At the rev-vdW-DF2 level, the surface reaction SiHI2_ads → SiI2_ads + H_ads on NiSi(111), Ni/Si termination (remark: not checked against measurements; the surface itself rearranges; a bond is so stretched that an adsorbate may be little more than its pieces) shows a reaction energy E_rxn, non-interacting separate adsorbates of -0.67 eV.